Calculated properties

When Sn on In's site next to a vacancy of Ga in CuAu-I ordered InGaAs2 in P-4m2 (In and Ga in alternate (001) planes (the real alloy is mostly random), charge -2, atom: As with 1 Ga at 2.47 Å, 1 Sn at 2.59 Å and 1 In at 2.62 Å, 2.3 Å from the defect) is calculated with PBEsol ΔSCF on r2SCAN geometries (remark: such values missed their lab check; one k-point can split like atoms by about 0.3 eV), the As 3d binding energy shift with respect to the pristine bulk is -0.55 eV.
When a Zn atom (bonded to 4 O; 3.62 Å from the defect) at interstitial H (charge -1; as H on metal; nearest metals Zn at 1.6 Å, Ga at 2.9 Å, Zn at 3.0 Å, Zn at 3.2 Å and Ga at 3.4 Å) in amorphous GaZnO_x (Ga/Zn = 1/2) is calculated with r2SCAN meta-GGA (remark: not checked against measurements; a learned potential made the glass; usually not the lowest form at this charge; without the cell's charged background, about 0.2 eV higher per unit of positive charge; with the core hole its sign may differ), the Zn 1s binding energy shift without final-state effects, relative to the Zn average in the defect-free film is -0.06 eV and the Zn 1s binding energy shift in the initial-state approximation, relative to the same atom without the defect is -0.04 eV.
When a Ga atom (bonded to 5 O at 1.89 to 1.96 Å) in amorphous form of Ga2O3 (melt-quench model no. 8, without defects) is calculated with LAK on r2SCAN geometries (remark: such values missed their lab check; a learned potential made the glass), the ⁷¹Ga quadrupole coupling constant (C_Q) is -17.6 MHz.
When the complex formed by substitutional B on the Ga site and substitutional Mn on the Ga site (B_Ga–Mn_Ga) in wurtzite gallium(III) nitride in P63mc (charge +2, spin 1, about Cs symmetry, nucleus: Ga with 4 N at 1.92 to 2.00 Å, 3.16 Å from the atom with the most spin, mean of 2 alike) is calculated with PBEsol on HSE06 geometries, the ⁶⁹Ga quadrupole coupling constant is 26.7 MHz and the Voronoi spin population of the atom is 0.012 electrons.
When the complex formed by substitutional N on the O site and substitutional Zr on the Hf site (N_O–Zr_Hf) in ferroelectric orthorhombic hafnium dioxide (charge 0, spin 1/2, on the O site with 3 Hf at a mean 2.10 Å, about C1 symmetry, nucleus: Zr with 6 O at 2.04 to 2.24 Å and 1 N at 2.19 Å, part of the defect, 2.19 Å from the atom with the most spin) is calculated with r2SCAN on HSE06 geometries (remark: the electron may be partly the host's own; the isotropic part lacks core polarization; in a test radical the isotropic part was over 25% off the all-electron value), the axial hyperfine parameter b of ⁹¹Zr (defined by A∥ = a + 2b) is -0.78 MHz.
When gaseous SiHFI2 (name: fluorodiiodosilane) is calculated with binary-encounter-Bethe (BEB) theory on G0W0 levels//ωB97X-D3(BJ) (remark: not checked against measurements), the total electron ionization cross section at 100 eV is 13.5 Å², the total electron ionization cross section at 200 eV is 10.2 Å², the total electron ionization cross section at 500 eV is 5.77 Å² and the total electron ionization cross section at 1000 eV is 3.45 Å².
When the complex formed by an In vacancy and interstitial H (V_In–H_i) in indium gallium zinc oxide in P2/m (cation-ordered structure, In site coordinated by 6 O, average distance 2.19 Å, total magnetic moment 1 μB for q = +1 and 0 μB for q = 0) is calculated with r2SCAN meta-GGA (remark: one charge is never the lowest (negative U); the spin is unsure; such barriers missed their lab check, and real ones can be far lower), the height of the crossing point above the initial-state minimum in the configuration coordinate diagram, electron capture at q = +1 is 0.00 eV.
When a 4-atom Sb cluster on α-cristobalite SiO2(101) with 2.4 OSiMe3 and 2.4 OH per nm² (lowest form found, unreacted with the surface) is calculated with r2SCAN+rVV10 (remark: this method missed its lab check; an atom lies within the surface; may include a change of the surface itself; includes the cost of raising sunken adatoms to the surface; includes a change of depth between the clusters), the ΔE for detaching one adatom to infinite separation on the surface is 3.58 eV.
When Mg/W co-doped zinc-blende GaN (37.5% Mg and 12.5% W, as fractions of cation sites) (zero stress, one Ga24Mg18W6N48 special quasirandom structure (SQS)) is calculated with r2SCAN+rVV10, the ECN(N) is 3.6 and the average bond length of N is 1.965 Å.
When wz-AlN alloyed with P at an anion fraction of 8.33% (Al48P4N44 cell at zero stress, uniform ferroelectric switching through the h-BN-like structure) is calculated with r2SCAN+rVV10 (remark: not checked against measurements), the energy barrier to polarisation reversal, ΔEb is 357.1 meV per formula unit, the reaction energy of polarization switching, E_final − E_initial, without dopant rearrangement is 0.0 meV per formula unit and the spontaneous polarization Ps (half the switched charge along c) is 127.1 μC cm⁻².
When an O atom (bonded to 2 In and 2 Ga; to 1 In and 2 Ga without the defect; 2.62 Å from the defect) at an O vacancy with one H 2.6 Å away (charge -1; as H on metal; the missing O was bonded to 1 In and 2 Ga; the metals nearest to the vacant site are Ga at 1.4 Å, In at 1.9 Å, Ga at 2.1 Å, Zn at 3.1 Å and Ga at 3.4 Å) in amorphous indium gallium zinc oxide with an atomic ratio of In:Ga:Zn = 1:4:1 is calculated with HSE06 on r2SCAN geometries (remark: such values missed their lab check; a learned potential made the glass; metals trap two of the electrons, and in HSE06 such forms are almost never as stable as charge +1), the ¹⁷O quadrupolar coupling constant C_Q is 4.05 MHz.
When InGaZnO4 (R3m) with H on 1% of the O sites (4.9×10²⁰ cm⁻³) (crystal with Ga and Zn in separate layers, periodic array of neutral dopants, site beside 1 Ga and 3 Zn, at the undoped r2SCAN lattice, no spin-orbit coupling) is calculated with TASK on r2SCAN geometries (remark: the same calculation in HSE06 missed its lab check), the computed ΔEg (undoped host, same electron density, jellium background) is -0.011 eV, the optical gap widening in a charged cell of the undoped host with as many extra electrons and a uniform positive background is 0.714 eV, the electron optical effective mass (undoped host, same electron concentration, jellium background) is 0.367 m0 and the bare plasma energy of the jellium-doped host at the same electron density is 1.36 eV.
When interstitial I (I_i) in nickel in Fm-3m (FM host, most favourable site, I delivered from HI with H2 given off) is calculated with PBEsol on rescaled RPBE geometries (remark: not checked against measurements; the lowest interstitial has a host atom off its site, which may take a high barrier to reach; in the undisturbed crystal it would dissolve less, bind to vacancies more strongly and perhaps move faster; the small cell strains the interstitial, raising its energy), the E_sol (no ZPE) is 6.67 eV and the E_sol incl. RPBE ZPE is 6.68 eV.
We ran RPBE on rescaled r2SCAN geometries on a suspended (110)-oriented film, 1.44 nm in thickness, of ruthenium monosilicide in Pm-3m (7 atomic layers thick, [001] transport direction, T = 300 K) (remark: not checked against measurements) and found that its ballistic conductance per unit width at E − EF = -0.2 eV is 13.7 G₀/nm, its ballistic conductance per unit width at E − EF = -0.1 eV is 13.2 G₀/nm, its ballistic conductance per unit width at E − EF = +0.1 eV is 12.6 G₀/nm and its ballistic conductance per unit width at E − EF = +0.2 eV is 12.1 G₀/nm.
When the band of the N-H stretch of weakly hydrogen-bonded NH bonded to two Si (one mode per cell) at the reacting site after the step N-H* + HfCl4 → N-HfCl3* + HCl on β-Si3N4(0001) with 6.0 NH2 and 6.0 NH per nm² (1.5 nm² cell) is calculated with r2SCAN+rVV10 (remark: not checked against measurements; the product may have lower forms), the infrared intensity I⊥ (per cell, field perpendicular to the surface plane) is 13 km/mol.
We ran optB88-vdW on rev-vdW-DF2 geometries on an ordered monolayer of the phosphonic acid C7H9O3P (R-PO(OH)2 → RPO3H* + ½ H2, R = benzyl) on bare Al(111) (4.15 molecules per nm², 2 per cell) (remark: not checked against measurements; a thicker slab binds a little more weakly) and found that its ΔE_rxn per molecule (vs uncoated surface + gas, negative if favourable) is -3.10 eV.
We ran DD-RSH-CAM on substitutional Ga on the Ge site (Ga_Ge) in orthorhombic germanium monoselenide (remark: a charge may not be stable; this method missed its lab check) and found that its acceptor ionization energy (0/-1) is 0.49 eV.
We ran RPBE//r2SCAN+rVV10 on a neutral S atom on Si's site in clean Si(001)-(2×1) under −1.5% biaxial strain (periodic surface cell, 2.29 nm²) (remark: r2SCAN+rVV10 missed its lab check; includes a rearrangement of the surface; may include the trapping of the dopant's carrier) and found that its segregation energy to the 4th atomic layer from the 9th, under a dimer row (negative = energetically favored) is -1.48 eV.
We ran harmonic transition-state theory on rev-vdW-DF2 on the reaction Ru(CH3)Cp(CO)2* → RuCp(CO)2* + CH3* on Ru(0001) precovered with 6.3 CH3 per nm² (cell cross-section 1.59 nm^2) (remark: this method missed its lab check on clean surfaces' barriers; the layer rearranges into a higher form than its reference, and a lower one may exist; the search may have missed a lower arrangement of the layer; any barrier to entering the layer is left out; may be too fast, as any rise to the separated fragments isn't counted) and found that its log10 γ (reaction probability per gas-phase collision with the surface, no blocking by the layer, 300 °C) is -3.5.
When the complex formed by substitutional Mg on the Zr site and substitutional Y on the Zr site (Mg_Zr–Y_Zr) in monoclinic zirconium oxide (charge 0, spin 1/2, about C1 symmetry, nucleus: O with 1 O at 1.32 Å, 1 Zr at 2.28 Å and 1 Y at 2.40 Å, 1.32 Å from the atom with the most spin) is calculated with DD-PBE0 on HSE06 geometries, the ¹⁷O Fermi contact term is -37.1 MHz, the axial component of the ¹⁷O hyperfine tensor, (A∥ − A_iso)/2 is -73.5 MHz and the Voronoi spin population of the atom is 0.409 electrons.
When polar orthorhombic (Pca21) Hf0.5Zr0.5O2 with Sc on 12.5% of the cation sites and compensating vacancies on 3.12% of the O sites ((001) film at 0% biaxial strain, one quasi-random Hf14Zr14Sc4O62 cell, uniform polarization reversal with the polar and spacer layers swapping roles) is calculated with DFT-LDA (remark: the same calculation in r2SCAN+rVV10 missed its lab check; real films switch at far lower fields), the intrinsic switching field from the maximum slope of the energy path, forward is 7.8 MV/cm and the homogeneous-switching coercive field from the path's steepest slope, backward is 2.8 MV/cm.
We ran binary-encounter-Bethe (BEB) theory on G0W0 levels//ωB97X-D3(BJ) on gaseous SbMe2 (name: dimethylantimony) (remark: not checked against measurements) and found that its total electron ionization cross section at 8 eV is 0.0626 Å², its total electron ionization cross section at 10 eV is 0.630 Å², its total electron ionization cross section at 12 eV is 1.58 Å², its total electron ionization cross section at 15 eV is 3.07 Å², its total electron ionization cross section at 20 eV is 5.95 Å² and its total electron ionization cross section at 30 eV is 9.52 Å².
We ran r2SCAN meta-GGA on an O vacancy with one H 4.0 Å away (charge 0; as H on metal; the missing O was bonded to 4 Zn; the metals nearest to the vacant site are Zn at 1.7 Å, Zn at 1.9 Å, Zn at 2.0 Å, In at 2.5 Å and Zn at 3.2 Å) in amorphous indium gallium zinc oxide with an atomic ratio of In:Ga:Zn = 5:1:6 (remark: not checked against measurements; a learned potential made the glass; it may ionize in a larger cell; this form is never the stable one in HSE06) and found that its overall ESR hyperfine broadening from In, Ga and H nuclei (standard deviation σ) is 24.2 mT, its overall ESR hyperfine broadening from In, Ga and H nuclei (standard deviation σ, single dominant nucleus excluded) is 18.8 mT and its normalized participation ratio of the spin density (~160-atom cell) is 0.089.
When an anatase cell of 16 TiO2 units with 1 Sc and 1 P occupying Ti positions (space group P1, fully optimized lattice, most stable atomic arrangement found) is calculated with DFT-LDA (remark: not checked against measurements), the computed bandgap energy is 2.11 eV.